First-principles data

formula  case  method  remark  result
interstitial Si near the interface of HfO2/SiO2 on Si(001)  2.6 Å into the amorphous SiO2 from interface 1, the upper (001) face of Si against SiO2, bonded to 2 O at charge +2, bonded to 1 O + 2 Si at charge -2  HSE06  one site in one model; one charge is only metastable; includes a wider rearrangement of the stack; the defect moves or rebonds away from this site; this method missed its lab check; includes rebonding  vertical level above valence band of Si (charge +1 to 0) 1.06 eV; relaxation energy after the vertical transition (charge +1 to 0) 1.65 eV; mass-weighted displacement ΔQ between the charge states (+1/0) 16.3 amu^½ Å
near-interface Si vacancy in Si3N4/Si(001)  3.8 Å into the Si from interface 1, at a site bonded to 4 Si  HSE06  one site in one model; the defect moves or rebonds away from this site; includes a wider rearrangement of the stack; its rebonding leaves an atom further out short of a bond; not converged with the cell's size; this method missed its lab check  vertical level above valence band of Si (charge -1 to -2) 1.32 eV; relaxation energy after the vertical transition (charge -1 to -2) 0.35 eV; vertical level above valence band of Si (charge -2 to -1) 0.76 eV; relaxation energy after the vertical transition (charge -2 to -1) 0.22 eV; mass-weighted displacement ΔQ between the charge states (-1/-2) 2.7 amu^½ Å
interstitial H near the interface of Hf0.5Zr0.5O2/SiO2 on Si(001)  1.3 Å into the amorphous SiO2 from interface 1, the upper (001) face of Si against SiO2, bonded to 1 Si at charge +1, bonded to 1 Si at charge -1  HSE06  one site in one model; its rebonding leaves an atom further out short of a bond; not converged with the cell's size; its depth differs with its charge; this method missed its lab check; includes rebonding  vertical level above valence band of Si (charge 0 to -1) 1.32 eV; relaxation energy after the vertical transition (charge 0 to -1) 0.74 eV; mass-weighted displacement ΔQ between the charge states (0/-1) 12.9 amu^½ Å
interstitial Si near the interface of Si4O5N2 on Si(001)  1.6 Å into the Si from interface 1, bonded to 5 Si at charge +2, bonded to 4 Si at charge -1  HSE06  one site in one model; the defect moves or rebonds away from this site; this method missed its lab check  vertical level above valence band of Si (charge +1 to 0) 0.57 eV; relaxation energy after the vertical transition (charge +1 to 0) 0.22 eV; vertical level above valence band of Si (charge 0 to +1) 0.11 eV; relaxation energy after the vertical transition (charge 0 to +1) 0.24 eV; mass-weighted displacement ΔQ between the charge states (+1/0) 2.3 amu^½ Å
near-interface Si vacancy in SiO2/Si(111)  0.9 Å into the Si from interface 1, at a site bonded to 1 O + 3 Si  HSE06  one site in one model; one charge is only metastable; includes a wider rearrangement of the stack; the carrier is trapped on other atoms nearby; its rebonding leaves an atom further out short of a bond; this method missed its lab check; includes rebonding  vertical level above valence band of Si (charge -2 to -1) 1.16 eV; relaxation energy after the vertical transition (charge -2 to -1) 0.46 eV; mass-weighted displacement ΔQ between the charge states (-1/-2) 12.9 amu^½ Å
near-interface Si vacancy in Si2N2O/Si(001)  5.0 Å into the Si from interface 2, at a site bonded to 4 Si  HSE06  one site in one model; one charge is only metastable; a nearby site is lower; a lower state of another sort isn't counted; its rebonding leaves an atom further out short of a bond; not converged with the cell's size; this method missed its lab check; includes rebonding  vertical level above valence band of Si (charge +1 to 0) 0.72 eV; relaxation energy after the vertical transition (charge +1 to 0) 0.77 eV; mass-weighted displacement ΔQ between the charge states (+1/0) 13.5 amu^½ Å